Computed values

According to r2SCAN ΔSCF, a Ga–Hf defect pair (Ga_Zr–Hf_Zr) in baddeleyite (zirconium(IV) oxide) (charge -1, atom: Hf with 7 O at 2.04 to 2.25 Å, part of the defect) (remark: such values missed their lab check, which had only other elements; the frozen core may make Hf's shifts 10 to 20% too large) has a ΔEB(Hf 4f) relative to Hf_Zr (q = 0) of -0.26 eV, an initial-state term of ΔEB(Hf 4f) (reference: Hf on the Zr site, defect charge 0) of -0.26 eV and a core-hole screening contribution to the Hf 4f binding-energy shift with respect to substitutional Hf_Zr with charge 0 of 0.00 eV. According to r2SCAN, an O atom (bonded to 2 Ga and 1 Zn; 2.81 Å from the defect) at an O vacancy (charge +2; the missing O was bonded to 1 In, 1 Ga and 2 Zn; nearest metals Zn at 2.6 Å, In at 2.6 Å, Ga at 2.7 Å, Zn at 2.8 Å and Ga at 3.2 Å) in In-Ga-Zn oxide (amorphous, 1:1:4 metal atomic ratio) (remark: such values missed their lab check; a learned potential made the glass) has a ¹⁷O quadrupolar coupling constant C_Q of -4.99 MHz and an EFG asymmetry parameter η of 0.89.